Computed values

compound	symmetry	method	result
CuPt-ordered Ga0.5Al0.5As	No. 160	the Wannier-Mott model (on r2SCAN's masses and permittivity)	exciton Bohr radius (Wannier-Mott model) 88.4 Å; Wannier-Mott exciton binding energy 0.008 eV
NiRhSb	No. 129	r2SCAN	ΔHf -0.29 eV atom⁻¹
Sn3Te2Br2	No. 166	HSE06	calculated lowest direct bandgap 0.99 eV
SrSbI	No. 129	r2SCAN+rVV10	ΔHf -1.42 eV atom⁻¹